When In3Ga2AlSb6 (space group P3m1) is calculated with DFT-PBEsol, the second-order elastic constant C44 is 18.78 GPa, the Poisson's ratio (Voigt–Reuss–Hill average) is 0.281, the Vickers hardness (empirical model) is 3.587 GPa, the aggregate compressional wave velocity VP is 3.794 km s⁻¹, the transverse elastic wave velocity in the polycrystal is 2.093 km s⁻¹ and the elastic-constant Debye temperature TD is 219.4 K.

We ran hybrid DFT (HSE06) on Ti₂CdC (space group P6₃/mmc) and found that its formation energy from the elements is -0.7 eV/atom.

We ran r2SCAN+D3(BJ)-ATM on La₄N₂S₃ (space group C2/c) (uniaxially strained by +3% along [010]) and found that its ε∞ (isotropic average) is 6.295 and its long-wavelength index of refraction (isotropic average) is 2.509.

When Na₂MgC₂O₆ (space group R3̄m) is calculated with AM05, the electron band mass is 0.84 m0.